DFT results

When the (001) surface of LaIr2Ge2 in P4/nmm (ending in half a plane of La over Ge) is calculated with r2SCAN meta-GGA, the electron work function is 2.17 eV. We ran r2SCAN meta-GGA on a (010)-oriented surface of Ba1 Mn3 O6 in C2/m, No. 12 (outermost layer Ba1 Mn3 O6, subsurface Ba1 Mn3 O6) and found that its electron work function is 4.21 eV. When a (105)-oriented surface of Ba3 Gd2 O7 in I4/mmm, No. 139 (outermost layer Ba, subsurface 5 O) is calculated with r2SCAN meta-GGA, the electron work function is 3.71 eV. When a (010)-oriented surface of orthorhombic Pt₃Si (outermost layer Pt, subsurface PtSi) is calculated with r2SCAN meta-GGA, the electron work function is 5.15 eV. We ran r2SCAN meta-GGA on the (001) surface of LaPdGe2 in Cmcm (ending in LaPdGe2 over LaPdGe2) and found that its electron work function is 3.78 eV. We ran r2SCAN meta-GGA on the (001) surface of YNiSi3 in Cmmm (ending in YSi over NiSi2) and found that its electron work function is 3.69 eV. When a (111)-oriented surface of Al16 Rh7 Ti6 in Fm3̄m, No. 225 (outermost layer 3 Ti, subsurface 3 Al) is calculated with r2SCAN meta-GGA, the electron work function is 4.02 eV. We ran r2SCAN meta-GGA on a (101̄1)-oriented surface of Co5 Y1 in P6/mmm, No. 191 (outermost layer Co, subsurface Co and Co) and found that its electron work function is 4.15 eV. When the (010) surface of SrIr2B2 in Fddd (ending in B over SrIr2) is calculated with r2SCAN meta-GGA, the electron work function is 3.98 eV. When the (20-1) surface of La4IrO7 in C2/m (ending in O over La) is calculated with r2SCAN meta-GGA, the electron work function is 3.45 eV. We ran r2SCAN meta-GGA on a (110)-oriented surface of Ta3 W1 in Cmcm, No. 63 (outermost layer 2 Ta, subsurface TaW) and found that its electron work function is 3.90 eV. When a (211)-oriented surface of Zn1 Zr3 in Pm3̄n, No. 223 (outermost layer Zr, subsurface ZrZn) is calculated with r2SCAN meta-GGA, the electron work function is 3.63 eV.